formula	system	method	remark	result
trifluoroacetylacetone (enol) adsorbed on α-quartz SiO2(0001) with 9.7 geminal silanols per nm²	molecular adsorption, coverage 0.70 nm⁻²	HSE06-D3//r2SCAN+rVV10	the same calculation in r2SCAN+rVV10 missed its lab check	adsorption energy (negative if bound) -0.59 eV
H₂S on AlN(0001) with 0.75 F per top Al atom	molecular adsorption, coverage 1.00 nm⁻²	HSE06-D3//r2SCAN+rVV10	not checked against measurements; the slab has an unscreened polarization field; a bond of the surface opens	adsorption energy (negative if bound) -1.92 eV
N(CH3)3 adsorbed on Ir(111)	-	rev-vdW-DF2	this method missed its lab check	adsorption energy (negative if bound) -1.42 eV; formation energy (against CH4(g), NH3(g) and H2(g)) 1.20 eV
CHF₃ on bare beta-Si₃N₄(0001)	molecular adsorption, coverage 0.67 nm⁻²	ωB97M-V//r2SCAN+rVV10	not checked against measurements; the surface is metastable, as it has a lower form; at best metastable, as a reacted form is lower in r2SCAN+rVV10	adsorption energy (negative if bound) -0.94 eV
aniline adsorbed on 4H-SiC(0001), with one H on each top Si atom	molecular adsorption, coverage 1.02 nm⁻²	RPBE-D3//r2SCAN+rVV10	not checked against measurements	adsorption energy (negative if bound) -0.46 eV
adsorbed CO₂ on Ru(101̄1)	-	RPBE//rev-vdW-DF2	the same calculation in rev-vdW-DF2 missed its lab check	adsorption energy (negative if bound) 0.15 eV; formation energy (against H2O(g), CH4(g) and H2(g)) 2.17 eV
MoOBr adsorbed on Mo(110)	-	RPBE//rev-vdW-DF2	the same calculation in rev-vdW-DF2 missed its lab check	adsorption energy (negative if bound) -4.61 eV; formation energy (against Mo(s), HBr(g), H2O(g) and H2(g)) -1.94 eV
Hf(OiPr)4 adsorbed on bare Cu2O(111)	molecular adsorption, coverage 0.81 nm⁻²	HSE06-D3//r2SCAN+rVV10	not checked against measurements; counts from the monomer, though the vapour can be largely dimers	adsorption energy (negative if bound) -4.37 eV
ZrF₄ bound to hydroxylated α-Al₂O₃(0001), areal density of bridging OH 15.3/nm²	molecular adsorption, coverage 0.73 nm⁻²	rev-vdW-DF2//r2SCAN+rVV10	not checked against measurements	adsorption energy (negative if bound) -2.02 eV
acetic acid adsorbed on bare amorphous InGaZnO4	coverage 0.86 per nm², intact	ωB97M-V//r2SCAN+rVV10	not checked against measurements; one small patch, and a learned potential made the glass; at best metastable, as a reacted form is lower in r2SCAN+rVV10	adsorption energy (negative if bound) -1.70 eV
butanal adsorbed on bare θ-TaN(0001), ending in Ta	molecular adsorption, coverage 1.12 nm⁻²	r2SCAN+rVV10	this method missed its lab check; the surface is metastable, as it has a lower form	adsorption energy (negative if bound) -3.56 eV
SiH2 adsorbed on Si(100)-(2×1), with one Cl on each dimer atom	coverage 0.85 per nm², intact	r2SCAN+rVV10	not checked against measurements; at best metastable, as a reacted form is lower in r2SCAN+rVV10	adsorption energy (negative if bound) -1.00 eV
H₂O on Si-terminated tetragonal WSi₂(112)	-	optB88-vdW//rev-vdW-DF2	the same calculation in rev-vdW-DF2 missed its lab check	adsorption energy (negative if bound) -0.42 eV
RhCp(CO)2 adsorbed on Rh(111) precovered with 1.9 (Cp) per nm²	1.57 nm² cell	optB88-vdW//rev-vdW-DF2	the same calculation in rev-vdW-DF2 missed its lab check on clean surfaces	adsorption energy (negative if bound) -3.23 eV
Al(CH3CH(CH2)CH3)2(CH3CH(CH3)O) adsorbed on Al-terminated γ-TiAl(110)	-	optB88-vdW//rev-vdW-DF2	the same calculation in rev-vdW-DF2 missed its lab check; some starts fell apart, so it may be short-lived	adsorption energy (negative if bound) -2.16 eV; formation energy (against Al(s), CH4(g), H2O(g) and H2(g)) 4.01 eV
AsH₃ on the bare CoSi₂(111) surface, terminated by a complete Si-Co-Si trilayer	molecular adsorption, coverage 0.91 nm⁻²	rev-vdW-DF2	not checked against measurements	adsorption energy (negative if bound) -1.00 eV
BF₃ on clean monoclinic ZrO₂(1̄11)	molecular adsorption, coverage 0.75 nm⁻²	HSE06-D3//r2SCAN+rVV10	not checked against measurements	adsorption energy (negative if bound) -2.37 eV
GaMe3 adsorbed on bare anatase TiO2(101)	molecular adsorption, coverage 0.86 nm⁻²	RPA@PBEsol//r2SCAN+rVV10	not checked against measurements	adsorption energy (negative if bound) -0.86 eV
W(110) with adsorbed CF₂ and no other surface species or termination layer	molecular adsorption, coverage 0.88 nm⁻²	vdW-DF2	the same calculation in r2SCAN+rVV10 missed its lab check; at best metastable, as a reacted form is lower in r2SCAN+rVV10	adsorption energy (negative if bound) -1.99 eV
adsorbed MoCl₅ on Si-terminated Mo₅Si₃(110)	-	rev-vdW-DF2	this method missed its lab check	adsorption energy (negative if bound) -3.91 eV; formation energy (against Mo(s), HCl(g) and H2(g)) -4.58 eV
WCl₅ on hydroxylated m-HfO₂(1̄11) (2.3 terminal OH, 2.3 bridging OH, 2.3 H₂O per nm²)	molecular adsorption, coverage 0.76 nm⁻²	rev-vdW-DF2//r2SCAN+rVV10	not checked against measurements; a bond of the surface opens	adsorption energy (negative if bound) -2.70 eV
Al(C2H5)2(hfac) adsorbed on Al-terminated θ-CuAl2(001)	hfac: hexafluoroacetylacetonate	r2SCAN+rVV10//rev-vdW-DF2	the same calculation in rev-vdW-DF2 missed its lab check	adsorption energy (negative if bound) -2.66 eV; formation energy (against Al(s), CH4(g), H2O(g), HF(g) and H2(g)) 9.06 eV
NO adsorbed on bare Cu(111)	coverage 1.14 per nm², intact	rev-vdW-DF2	the same calculation in r2SCAN+rVV10 missed its lab check	adsorption energy (negative if bound) -1.25 eV
SiH₄ on GaN(0001) terminated by a 3:1 mix of OH and H₂O on the top Ga atoms	molecular adsorption, coverage 0.95 nm⁻²	rev-vdW-DF2//r2SCAN+rVV10	not checked against measurements; the slab has an unscreened polarization field; the surface is metastable, as it has a lower form; at best metastable, as a reacted form is lower in r2SCAN+rVV10	adsorption energy (negative if bound) -0.18 eV
cyclic fragment cyclo[CH(CH₂CH₃)CH₂CH₂CH₂CH₂] on the Si-terminated IrSi(011) slab (cell axes b < a < c)	-	rev-vdW-DF2	this method missed its lab check	adsorption energy (negative if bound) -0.67 eV; formation energy (against CH4(g) and H2(g)) 3.96 eV
CHF₃ adsorbed on the clean, buckled-dimer Ge(100)-p(2×2) surface	molecular adsorption, coverage 0.78 nm⁻²	HSE06-D3//r2SCAN+rVV10	the same calculation in r2SCAN+rVV10 missed its lab check	adsorption energy (negative if bound) -0.23 eV
adsorbed MoO₂Br on Si-terminated Mo₃Si(110)	-	rev-vdW-DF2	this method missed its lab check	adsorption energy (negative if bound) -4.42 eV; formation energy (against Mo(s), HBr(g), H2O(g) and H2(g)) -2.70 eV
O3 adsorbed on Si0.5Ge0.5(100)-(2×1), with one Cl on each dimer atom	coverage 0.82 per nm², intact	HSE06-D3//r2SCAN+rVV10	not checked against measurements; one random arrangement of the alloy; at best metastable, as a reacted form is lower in r2SCAN+rVV10; a bond of the surface opens	adsorption energy (negative if bound) -1.38 eV
SiH4 adsorbed on hydroxylated wurtzite ZnO(10-10), with 3.0 terminal OH, 3.0 bridging OH and 3.0 H2O per nm²	coverage 0.75 per nm², intact	rev-vdW-DF2//r2SCAN+rVV10	not checked against measurements	adsorption energy (negative if bound) -0.25 eV
SiHCl₃ on δ-Ni₂Si(100), Ni-terminated, in the b < a < c axis setting	-	r2SCAN+rVV10//rev-vdW-DF2	the same calculation in rev-vdW-DF2 missed its lab check; some starts fell apart, so it may be short-lived	adsorption energy (negative if bound) -1.81 eV; formation energy (against HCl(g), SiH4(g) and H2(g)) -4.35 eV
SiH2Cl2 adsorbed on Si-terminated ZrSi2(021) (axes c < a < b)	-	rev-vdW-DF2	this method missed its lab check	adsorption energy (negative if bound) -0.47 eV; formation energy (against HCl(g), SiH4(g) and H2(g)) -2.06 eV
SiF₂/PtSi(011), Si-terminated, axes b < a < c	-	r2SCAN+rVV10//rev-vdW-DF2	the same calculation in rev-vdW-DF2 missed its lab check	adsorption energy (negative if bound) -2.29 eV; formation energy (against HF(g), SiH4(g) and H2(g)) -3.15 eV